Formula; System; Method; Result
TS2 for Ga–N cleavage in Ga(OH)F(H₂O)-NHGa(OH)₂(H₂O) (GaN cluster model) by F⁻ in water; "3 further explicit waters, etchant at 1 mol/L, a path on which the metal first binds the new group; at this point: Ga-N breaks"; B3LYP-D4/C-PCM; "Ga-N distance (bond to the leaving group) 2.946 Å; magnitude of the imaginary frequency 151 cm-1"
gas-phase formation of Ga(CH₃)(NH₂)₂ and CH₄ from Ga(CH₃)₂(NH₂) and NH₃ by protonolysis; -; ωB97X-D3(BJ); "Ga-N distance (new bond in the first product) 1.82 Å; Ga-N Mayer bond order (new bond in the first product) 1.15; Hirshfeld charge on the Ga in the first product 0.53 e; H-C distance (new bond in the second product) 1.10 Å; H-C Mayer bond order (new bond in the second product) 1.00"